Simulation summary

Compound  Symmetry  Case  Method  Remark  Result
TaN  P-6m2  Br trapped at a vacancy of Ta, Br next to 6 N and 7 Ta, including the vacancy's formation, Br taken from Br2 gas, removed Ta referred to the pure element  r2SCAN  not checked against measurements  dissolution energy neglecting zero-point vibrations 8.16 eV; ZPE-corrected solution energy 8.19 eV
bare monoclinic ZrO2(-111)  -  reaction WF5* → WF4* + F* (further dissociation; following WF6 → WF5* + F*; the grafted W is bonded to two O of the surface), 1.33 nm² cell  r2SCAN+rVV10  -  ZPE correction to Ea -0.02 eV; zero-point vibrational contribution to the energy of reaction -0.01 eV
α-cristobalite SiO₂(101) with 4.9 Q³ silanols/nm²  -  C atom (in C12H21O5Ti; bonded to 3 C and Ti; C-C 1.46 to 1.53 Å, C-Ti 2.18 Å) of the adsorbed product of the step O-Ti(C5Me5)(OMe)2* + O3 → O-Ti(OMe)2(C5Me5O3)* (earlier: Ti(C5Me5)(OMe)3 binds at O-H and loses OMe as MeOH), coverage 0.61 per nm²  PBEsol ΔSCF on r2SCAN+rVV10 geometries  its lab check passed, but had no case like this; the product may have lower forms  EB(C 1s) (adsorbate-free surface E_vac = 0, calibrated to one experimental line) 289.61 eV
Al–Cl bond cleavage in surface-bound Al(CH₃CH(CH₂)CH₃)3Cl, giving adsorbed Al(CH₃CH(CH₂)CH₃)3 and adsorbed Cl, on Al/Cu-terminated η2-CuAl(001) (lattice axes b < c < a)  -  -  r2SCAN+rVV10//rev-vdW-DF2  this method puts whole depositions too far uphill; a pose with a barely broken bond is lower  reaction energy at infinite separation of the adsorbed species -0.08 eV
Si(100)-(2×1) with two Cl atoms per dimer, one at each end  -  C atom (in C4H11O3P; bonded to 2 H and 2 C; C-C 1.52 to 1.53 Å) of reacted BuPO3H2 (bonded to the surface, from which Cl came loose), coverage 0.42 per nm²  HSE06 ΔSCF on r2SCAN+rVV10 geometries  its lab check passed, but had no case like this; other products may be lower  EB(C 1s) (adsorbate-free surface E_vac = 0, calibrated to one experimental line) 290.38 eV
amorphous mixed oxide of indium, gallium and zinc in the atomic proportions 5:1:6  -  Ga atom (bonded to 4 O; 2.80 Å from the defect) at interstitial H (charge -1; as a hydroxyl; nearest metals Zn at 2.3 Å, In at 2.5 Å, Ga at 2.8 Å, In at 3.0 Å and Zn at 3.2 Å)  HSE06 on r2SCAN geometries  such values missed their lab check; a learned potential made the glass; it may ionize in a larger cell; metals trap two of the electrons, and in HSE06 such forms are almost never as stable as charge +1; includes a lasting rearrangement of the glass  C_Q(⁷¹Ga) -7.8 MHz
excess Ni atom in non-crystalline In₂O₃  -  charge +3, mean over cells  r2SCAN+rVV10 on r2SCAN geometries  not checked against measurements; a learned potential made the glass; a lower path may be missing  effective migration barrier over 10 Å, measured from the lowest site 2.76 eV
interstitial H in amorphous In-Ga-Sn oxide (In:Ga:Sn = 1:1:1)  -  mean over sites  r2SCAN  a learned potential made the glass; not checked against measurements; some of its traps are shallow in r2SCAN, and may ionise in a larger cell  energy of a hydroxyl with two nearby trapped electrons relative to the hydride in charge state -1 -1.04 eV